| compound | symmetry | case | method | remark | result |
|---|---|---|---|---|---|
| interstitial O in amorphous In-Ga-Zn oxide (In:Ga:Zn = 2:1:1) | - | at a site where it rests at charge 0 as a peroxide ion, with O bonded to In at 2.25 Å, In at 2.34 Å, and O bonded to In at 2.23 Å, In at 2.29 Å, In at 2.30 Å | HSE | a learned potential made the glass; not checked against measurements, and a related check on crystals missed; a single hole may be bound too weakly; one site in one model; includes a lasting rearrangement of the glass | transition level below conduction band (-1/-2) 1.31 eV; transition level above valence band (-1/-2) 0.81 eV |
| an O vacancy in amorphous In-Al-Zn oxide (In:Al:Zn = 3:1:2) | - | mean over sites | HSE06 (relaxed in HSE06) | a learned potential made the glass; not checked against measurements; the RPA puts such levels lower in energy; some of its traps are shallow in r2SCAN, and may ionise in a larger cell | transition level below conduction band (+2/0) -0.23 eV; transition level below conduction band (+2/0, after any downhill hop at each charge) -0.41 eV; transition level below conduction band (+2/0, with both charges kept at one site) -0.03 eV |
| O interstitial defect in amorphous In2O3 | - | where at net charge 0 the defect is a peroxide dumbbell, its two O ends bound to In at 2.17/2.46/2.46 Å and 2.12/2.22 Å respectively | DD-PBE0 | a learned potential made the glass; not checked against measurements, and a related check on crystals missed; a single hole may be bound too weakly; one site in one model; may include the glass's own relaxation | transition level below conduction band (-1/-2) 1.27 eV; transition level above valence band (-1/-2) 1.39 eV |
| interstitial oxygen in amorphous indium gallium oxide (In:Ga = 2:1) | - | site hosting a peroxide anion at net defect charge 0, cation–O distances 2.07 Å (Ga), 2.31 and 2.55 Å (both In) for one atom, 2.14 and 2.19 Å (both In) for the other | DD-PBE0 | a learned potential made the glass; not checked against measurements, and a related check on crystals missed; one site in one model | transition level below conduction band (0/-2) 1.13 eV |
| interstitial H in amorphous In-Hf oxide (In:Hf = 5:1) | - | 155-atom sample no. 2 | DD-PBE0 | a learned potential made the glass; not checked against measurements | transition level below conduction band (+1/-1, between each charge's most stable site, counting only the hydride at -1) -0.67 eV; transition level below conduction band (+1/-1, between each charge's most stable site) -0.47 eV |
| rhombohedral LiNbO3 | R3c | As interstitial | HSE | a lower state may be missing; the host's gap is unsure; the guest may have taken a host atom's site; this method missed its lab check | transition level below conduction band (+3/-1) 0.83 eV |
| interstitial O in amorphous In-Ga-Zn-O with an In:Ga:Zn atomic ratio of 10:1:1 | - | at the position where it settles into a peroxide moiety at charge 0, one O bridging In atoms at 2.17 and 2.21 Å, the other bridging In atoms at 2.16 and 2.24 Å | HSE | a learned potential made the glass; not checked against measurements, and a related check on crystals missed; the RPA puts such levels lower in energy; one site in one model; includes a lasting rearrangement of the glass | transition level below conduction band (0/-2) 0.24 eV |
| an O vacancy in amorphous In-Si oxide (In:Si = 14:1) | - | mean over 5 sites with 3 In around the O site | HSE | a learned potential made the glass; not checked against measurements; the RPA puts such levels lower in energy; leaves out sites that trap nothing; some of its traps are shallow in r2SCAN, and may ionise in a larger cell | transition level below conduction band (+2/0) -0.43 eV |